monoclinic HfO<sub>2</sub>, Nb–vacancy defect pair (NbHf–VO), 4-fold Hf-coordinated O site, mean distance 2.20 Å, total magnetic moment 1 μB for q = 0 and 2 μB for q = -1
functional: HSE06
(−/0) defect level above the top of the valence band: 4.62 eV
(−/0) defect level below the bottom of the conduction band: 1.10 eV

gaseous ReCl3, name: rhenium trichloride
functional: ωB97X-D3(BJ)
zero-point energy: 0.091 eV